Computed values

SnPbSi (P3̄m1), on the lattice of SnGeSi | AM05 | density of states within about 0.2 eV of the Fermi level 0.391 states/eV per atom
HfVAl₂ (I4/mmm) | WC | density of states within about 0.2 eV of the Fermi level 0.602 states/eV per atom | mean Fermi velocity 3.931 10⁵ m/s
Cu₃AsSe₄ (P4̄3m), at 1.5 GPa | HSEsol | density of states within about 0.2 eV of the Fermi level 0.135 states/eV per atom
TiGaB (P6̄m2), -0.5% biaxial strain in the (0001) plane | r2SCAN | density of states within about 0.2 eV of the Fermi level 0.145 states/eV per atom | energy relative to the unstrained cell 0.880 meV/atom | mean in-plane stress, positive in tension -2.363 GPa
Ir3PtGa4 (P4/mmm) | r2SCAN | density of states within about 0.2 eV of the Fermi level 0.211 states/eV per atom
NbRh5 (Cmmm), +1.2% biaxial strain in the (001) plane | HSE06 | density of states within about 0.2 eV of the Fermi level 0.507 states/eV per atom | energy relative to the unstrained cell 5.673 meV/atom | mean in-plane stress, positive in tension 5.328 GPa
Ru₂AlSi (Fm3̄m), +0.5% uniaxial strain along [110] | r2SCAN | density of states within about 0.2 eV of the Fermi level 0.391 states/eV per atom | mean Fermi velocity 6.652 10⁵ m/s | energy relative to the unstrained cell 0.335 meV/atom | uniaxial stress, positive in tension 1.688 GPa
CuCo₂Al₃ (P4/mmm), on the lattice of AgCo2Al3 | PBEsol | density of states within about 0.2 eV of the Fermi level 0.449 states/eV per atom
Sr₂NiAl (R3m) | r2SCAN | density of states within about 0.2 eV of the Fermi level 0.814 states/eV per atom | mean Fermi velocity 3.986 10⁵ m/s
WNbS₂Se₂ (P6̄m2) | r2SCAN+D3(BJ)+SOC | density of states within about 0.2 eV of the Fermi level 0.431 states/eV per atom
δ-Al₃Ni₂, -3% uniaxial strain along [11-20] | PBEsol | density of states within about 0.2 eV of the Fermi level 0.261 states/eV per atom | energy relative to the unstrained cell 8.408 meV/atom | uniaxial stress, positive in tension -6.615 GPa
Heusler FeCo₂Ge | rSCAN | density of states within about 0.2 eV of the Fermi level 0.159 states/eV per atom | mean Fermi velocity 9.538 10⁵ m/s | spin polarisation near the Fermi level 88.84 % | largest spin moment on one atom 3.108 μB